Within r²SCAN + a Boltzmann size-effect model, Ni2B (I4/mcm) (averaged over orientations, single crystal with fully diffuse surfaces) (remark: not checked against measurements; its bulk resistivity comes from a calculation that missed its lab check) is found to have a 295 K resistivity of a square nanowire, 5 nm × 5 nm cross-section of 25.5 uOhm cm, a 295 K resistivity of a square nanowire, 10 nm × 10 nm cross-section of 16.8 uOhm cm, a 295 K resistivity of a square nanowire, 20 nm × 20 nm cross-section of 12.4 uOhm cm and a 295 K resistivity of a square nanowire, 50 nm × 50 nm cross-section of 9.86 uOhm cm.

the negative-ion formation pathway Zn(OSiH3) + e⁻ → SiH3O⁻ + Zn in the gas phase was studied in r²SCAN-D4//ωB97X-D3(BJ) (remark: not checked against measurements), where its thermodynamic energy threshold E_thr at 0 K equals -0.98 eV.

the reaction TiCl4* + H* → TiCl3* + HCl* on Si-terminated TiSi(210) (axes b < c < a) was studied in optB88-vdW//rev-vdW-DF2 (remark: this method puts whole depositions too far uphill), where its reaction energy relative to isolated adsorbed species, without coadsorbate interactions equals 1.12 eV.

Within LDA on r²SCAN+rVV10 geometries, a w-Al0.67Sc0.33N(0001) capacitor (Mo(110) electrodes, shorted, V = 0) (8 cation planes thick, ordered alloy with zigzag chains of the rarer cation, bcc Mo strained to fit the film, abrupt single-domain model, with 1 N added for each outermost cation at its top interface, polarized away from the top interface) (remark: not checked against measurements; an electrode reconstructed) is found to have a change in electron barrier height at the top interface relative to the stoichiometric interface of 0.97 eV.

The reaction [C2H2O2]H* + RuO4 → [C2H2O2]ORuO2(OH)* at a full inhibitor layer of acetic acid (bound by AcOH + NH2* → C2H3O2* + NH3; 4.3 per nm²) on amorphous Si3N4 surface with 4.3 NH2 nm⁻² and 4.3 NH nm⁻² (A = 1.16 nm² per cell) was studied in r²SCAN+rVV10 (remark: not checked against measurements; its edge-sharing tetrahedra may be unusually reactive; one patch of a glass that a learned potential made; the slab has a lower form), where its energy of the adsorbed products relative to the separated reactants equals -1.23 eV.

Within rev-vdW-DF2, CH3 on Rh(211) (remark: this method missed its lab check on binding energies) is found to have an adsorption Gibbs free energy ΔG_ads(T, p) at T = 200 °C and p = 10 Pa, harmonic approximation of -1.23 eV, an adsorption Gibbs free energy ΔG_ads(T, p) at T = 300 °C and p = 10 Pa, harmonic approximation of -0.99 eV and an adsorption Gibbs free energy ΔG_ads(T, p) at T = 400 °C and p = 10 Pa, harmonic approximation of -0.76 eV.

Within DD-r²SCAN, aluminum replacing lanthanum in hexagonal lanthanum sesquioxide (global-minimum configuration found for each charge state) (remark: not checked against measurements) is found to have a P_min (q = 0), lowest principal value of the elastic dipole tensor Pij (P > 0 for expansion) of -11.1 eV, an intermediate eigenvalue of the elastic dipole tensor in charge state 0 (positive for lattice expansion) of -11.1 eV and a highest principal component of the elastic dipole tensor, P_max (charge state 0, positive for expansion of the host) of 1.3 eV.

the gas-phase dissociation TiCl3(OPh)⁺ → TiCl2(OPh)⁺ + Cl was studied in ωB97M-V//ωB97X-D3(BJ) (remark: not checked against measurements; a ground state's spin is unsure), where its D(0 K) equals 3.50 eV.

The reaction Hf-O + H2O → Hf-OH + H-O of one molecule with one Hf-O bond in amorphous Hf2Si2O5N2 network (at one 1.89 Å bond picked as typical, with the attacked Hf bonded to 3 O and 2 N, and the leaving O to 1 Si and 1 Hf at an angle of 157° to the bond) was studied in r²SCAN+rVV10 (remark: not checked against measurements; a learned potential made the glass; the search is unsure in glasses with a metal), where its initial-state energy (molecule next to the bond) referenced to the free gas and the bare glass equals -0.54 eV.

Within r2SCAN meta-GGA, an O atom (bonded to 3 In and 1 Ga at 1.95 to 2.34 Å) in InGaZnO4 quenched into the amorphous state at 3 K ps⁻¹ (pristine, quenched model 7) (remark: such values missed their lab check; a learned potential made the glass) is found to have a ¹⁷O NMR quadrupolar coupling parameter C_Q of -2.72 MHz and a ηQ of 0.10.

Within r²SCAN+rVV10, an unsupported (11-20) nanosheet of 8 cation layers taken from the wurtzite polymorph of AlN (P6_3mc) (clean surface) (remark: the same calculation in HSE06 missed its lab check; the k-mesh can miss a band edge) is found to have a mean bulk-based ionization potential (IP) of the top and bottom surfaces of 6.25 eV.

The etch step (*Si)(*SiH)2SiF + H2O(g) → (*Si)(*SiH)SiF(OH) + *SiH2 (H2O breaking the Si-Si chain bond) on Si(110):H (1 H per top Si) (simulation cell of 1.25 nm²) was studied in transition-state theory on rev-vdW-DF2//r²SCAN+rVV10 (remark: r2SCAN+rVV10 missed its lab check on barriers), where its log10 of the reaction rate per free site in s⁻¹ from the gas phase at 1 Torr and 25 °C equals -23.1, its log10 of the reaction rate per free site in s⁻¹ from the gas phase at 1 Torr and 250 °C equals -12.2, its log10 of the reaction rate per free site in s⁻¹ from the gas phase at 1 Torr and 600 °C equals -6.2, its common logarithm of the rate coefficient in s⁻¹ for crossing the barrier from the adsorbed state at 25 °C equals -17.2 and its common logarithm of the rate coefficient in s⁻¹ for crossing the barrier from the adsorbed state at 250 °C equals -5.3.

Within rev-vdW-DF2 with HSE06 band edges, gold replacing hafnium in triclinic ordered Hf0.5Zr0.5O2 (P-1, #2) (ordered alloy, elemental reference states for all atomic chemical potentials) (remark: not checked against measurements) is found to have a midgap formation energy of 11.13 eV and a defect charge state q (EF at midgap) of -1 e.

Within r2SCAN meta-GGA, an N-Si2 dangling bond near the polar GaN/Si3N4 interfaces (3.3 Å into the amorphous Si3N4 from interface 1, the Ga face, (0001), of GaN against Si3N4, Fermi level at the VBM of GaN, against H2 molecules) (remark: one site in one model; not checked against measurements) is found to have a defect formation energy from the H-passivated site, charge state 0 of 2.37 eV.

the first transition state in the aqueous cleavage of the Si-N bond of Si(OH)2-NH in the ring Si(OH)2NH(SiH2NH)3 (a cluster model of silicon nitride) by HF with H3O⁺ (3 further explicit waters, etchant at 1 mol/L, its parts already together, associative path; at this point: Si-F forms and H transfer) was studied in ωB97M-V/SMD//B3LYP-D4, where its Wiberg bond order between the central Si and the leaving N equals 0.52, its partial charge on the central Si from IAO population analysis equals 1.85 e, its IAO partial charge of the leaving nitrogen atom equals -0.95 e and its Wiberg bond index of the forming Si–F bond equals 0.15.

Within ωB97M-V/SMD//B3LYP-D4, H3PO4-mediated B–N bond scission in the SiBN model cluster B(OH)2-NHSiH3 in water (associative attack at 1 molar etchant, with 3 more water molecules included explicitly) (remark: this method missed its lab check; the change with temperature is unreliable) is found to have a ΔG‡(80 °C, largest rise from reactants or any earlier minimum) of 62.5 kJ/mol, a log10 of the Eyring rate constant per bond (s⁻¹) at 80 °C and 1 M etchant of 3.6, a ΔG‡(160 °C, largest rise from reactants or any earlier minimum) of 77.8 kJ/mol and a log10 of the Eyring rate constant per bond (s⁻¹) at 160 °C and 1 M etchant of 3.6.